First-principles data

According to HSE06, Mn2OSe [I-42d] (remark: not the ground state) has an electron effective mass of 0.15 electron masses.

At the PBEsol level, calcium pyrotantalate [C2/m] shows a mean electronic relative permittivity of 3.433 and a long-wavelength refractive index (mean over directions) of 1.853.

At the PBEsol level, Ag2CaPbBr6 [R3] shows an elastic constant C33 of 41.74 GPa, an elastic constant C44 of 7.77 GPa, a Poisson's ratio (Hill average) of 0.411, a longitudinal speed of sound in a polycrystal of 2.802 km/s, a transverse speed of sound in a polycrystal of 1.091 km/s and an elastic Debye temperature of 119.1 K.

At the AM05 level, Hf4AlPC2 [P-6m2] (on the lattice of Hf4InPC2) shows a density of states within about 0.2 eV of the Fermi level of 0.414 states/eV per atom.

At the SevenNet-0 (machine-learned potential) level, Mn5S4Se [Cm] (remark: not the ground state) shows a shear modulus (Hill average) of 14.93 GPa, a Young's modulus (Hill average) of 41.08 GPa, a Poisson's ratio (Hill average) of 0.376, a longitudinal speed of sound in a polycrystal of 4.677 km/s, a transverse speed of sound in a polycrystal of 2.084 km/s and an elastic Debye temperature of 245.2 K.

At the r2SCAN level, ScPtGa [P6_3/mmc] (on the lattice of TiPtGa) shows a lowest optical phonon at the zone centre (negative if imaginary) of 94.97 cm⁻¹.

At the PBEsol level, Zr4PdAg [Cmmm] shows a lowest optical phonon at the zone centre (negative if imaginary) of 34.79 cm⁻¹.

At the HSE06 level, KAlTe2 [I4/mcm] shows a density of 4.060 g/cm³, a mean distance to the nearest neighbour of 2.854 Å, a lattice constant a of 8.688 Å, a lattice constant c of 6.965 Å and a mean distance from Al to its 4 nearest neighbours of 2.645 Å.